DFT results

gaseous B(NH2)2, name: diamidoboron
functional: ωB97M-V//ωB97X-D3(BJ)
B 2p share of the extra electron's orbital in the relaxed anion: 38 %
B 2s share of the extra electron's orbital in the relaxed anion: 28 %
H 1s share of the extra electron's orbital in the relaxed anion: 13 %
share of the extra electron's orbital in the relaxed anion that lies outside the free atoms' occupied shells: 17 %
root-mean-square radius of the extra electron's orbital in the relaxed anion: 2.1 Å

gaseous BMe2, name: dimethylboron
functional: ωB97M-V//ωB97X-D3(BJ)
B 2p share of the extra electron's orbital in the relaxed anion: 47 %
B 2s share of the extra electron's orbital in the relaxed anion: 20 %
H 1s share of the extra electron's orbital in the relaxed anion: 12 %
share of the extra electron's orbital in the relaxed anion that lies outside the free atoms' occupied shells: 16 %
root-mean-square radius of the extra electron's orbital in the relaxed anion: 2.2 Å

gaseous BMe(OiPr), name: isopropoxo(methyl)boron
functional: ωB97M-V//ωB97X-D3(BJ)
B 2p share of the extra electron's orbital in the relaxed anion: 42 %
B 2s share of the extra electron's orbital in the relaxed anion: 26 %
H 1s share of the extra electron's orbital in the relaxed anion: 7 %
share of the extra electron's orbital in the relaxed anion that lies outside the free atoms' occupied shells: 15 %
root-mean-square radius of the extra electron's orbital in the relaxed anion: 2.0 Å

gaseous BF3, name: boron trifluoride
functional: ωB97M-V//ωB97X-D3(BJ)
remark: the ion is at best metastable
B 2p share of the extra electron's orbital in the relaxed anion: 30 %
B 2s share of the extra electron's orbital in the relaxed anion: 29 %
F 2p share of the extra electron's orbital in the relaxed anion: 15 %
share of the extra electron's orbital in the relaxed anion that lies outside the free atoms' occupied shells: 24 %
root-mean-square radius of the extra electron's orbital in the relaxed anion: 2.1 Å